NiAs-type BaO (P63/mmc), -2.4% uniaxial strain along [1-100] by vdW-DF → orientationally averaged effective hole mass (harmonic average) 0.814 m_0, strain energy 2.981 meV atom⁻¹, uniaxial stress σ (positive in tension) -1.831 GPa
ordered Hg0.5Cd0.5S0.5Se0.5 (Pmm2, orthorhombic) by PET-OMat-S (machine-learned potential) → average volume per atom 28 Å³/atom
TeY (P63/mmc, hexagonal) by revPBE → DOS within ~0.2 eV of EF 0.764 states/eV per atom, Fermi-surface average of vF 3.877 10⁵ m/s, ΔE (vs. P-6m2 phase) -32.70 meV atom⁻¹
TaNb2N3 (C2/m) by SevenNet-l3i5 (machine-learned potential) → formation energy per atom -0.9 eV atom⁻¹